Computed values

tetragonal Al1 Re5 V3 W1(102) surface (I4/mmm, no. 139) by r2SCAN -> surface formation energy 3.62 J/m^2